First-principles data

[r2SCAN+rVV10] clean Ru(0001) surface, reaction ethanedithiol → C2H5S2* + H* (by C-H scission; ethanedithiol = 1,2-ethanedithiol), 1.01 nm² periodic slab model: QTAIM charge of the reacting Ru atom at the transition state = 0.07 e, QTAIM charge of the reacting C atom at the transition state = -0.22 e, QTAIM charge of the reacting H atom at the transition state = 0.01 e